r²SCAN predicts that a neutral Sr vacancy (V_Sr) (5-fold site) in hexagonal Ba₂Sr₃In₅Sn [P6̄m2, no. 187] (supercell size: 33 atoms) has a mean outward displacement of first-shell atoms from the defect site of 0.121 Å and a greatest distance moved by any host atom of 0.261 Å.

GGA-PBEsol predicts that a neutral Co vacancy in HfCoNi4 [F-43m] (24-atom cell) has a mean outward displacement of first-shell atoms from the defect site of 0.016 Å and a greatest distance moved by any host atom of 0.038 Å.

r²SCAN gives a neutral Zn vacancy (V_Zn) (site 2 of 5) in orthorhombic CaYZn₁₀ [Pmmm, no. 47] (supercell size: 24 atoms) a mean outward displacement of first-shell atoms from the defect site of -0.020 Å and a greatest distance moved by any host atom of 0.060 Å.

r²SCAN gives a neutral S vacancy (V_S) (site 2 of 3) in monoclinic ordered PbS₀.₅Se₀.₅ [Cm, no. 8] (supercell size: 36 atoms) a mean outward displacement of first-shell atoms from the defect site of -0.080 Å and a greatest distance moved by any host atom of 0.303 Å.

r²SCAN gives a neutral Hg vacancy (V_Hg) in monoclinic HgMoO₄ [C2/c, no. 15] (supercell size: 24 atoms) a mean outward displacement of first-shell atoms from the defect site of 0.121 Å and a greatest distance moved by any host atom of 0.156 Å.

r²SCAN+rVV10 gives a neutral Te vacancy (V_Te) (site 4 of 9) in trigonal InSb₅Te₉ [P3m1, no. 156] (supercell size: 45 atoms) a mean outward displacement of first-shell atoms from the defect site of -0.140 Å and a greatest distance moved by any host atom of 0.170 Å.

r²SCAN+D3(BJ) predicts that neutral antisite S on the Se sublattice (S_Se) (next to 3 Pt) in trigonal HfPtS₂Se₂ [P3m1, no. 156] (supercell size: 24 atoms) has a mean outward displacement of first-shell atoms from the defect site of -0.025 Å and a greatest distance moved by any host atom of 0.065 Å.

r²SCAN predicts that a neutral Sc-on-Zr antisite in Sc4ZrCu5 [P4/mmm] (40-atom cell) has a mean outward displacement of first-shell atoms from the defect site of 0.011 Å and a greatest distance moved by any host atom of 0.039 Å.